Simulation summary

At the DFT-r2SCAN level, Pd2Cu6Ge (C2/m) shows a worst-axis resistivity scaling figure of merit ρ_0 × λ of 15.0 ×10⁻¹⁶ Ω m².

According to DFT-r2SCAN, Sc2Pt2Ag (P4/mbm) has a worst-axis resistivity scaling figure of merit ρ_0 × λ of 14.6 ×10⁻¹⁶ Ω m².

At the DFT-r2SCAN level, Ba3Pt4Zn2In2 (P-3m1) shows a worst-axis resistivity scaling figure of merit ρ_0 × λ of 47.4 ×10⁻¹⁶ Ω m².

According to DFT-r2SCAN, Hf2FeGe (P21/m) has a worst-axis resistivity scaling figure of merit ρ_0 × λ of 45.9 ×10⁻¹⁶ Ω m².

At the DFT-r2SCAN level, ScPt9Al2 (P4/mmm) shows a worst-axis resistivity scaling figure of merit ρ_0 × λ of 17.9 ×10⁻¹⁶ Ω m².

At the DFT-r2SCAN level, NiPd3Cu6 (P21/m) shows a worst-axis resistivity scaling figure of merit ρ_0 × λ of 16.0 ×10⁻¹⁶ Ω m².

According to r²SCAN+rVV10, calcium diantimonide (P21/m) has a worst-axis resistivity scaling figure of merit ρ_0 × λ of 132 ×10⁻¹⁶ Ω m².

According to DFT-r2SCAN, Ca2AuIn (P4/mmm) has a worst-axis resistivity scaling figure of merit ρ_0 × λ of 14.9 ×10⁻¹⁶ Ω m².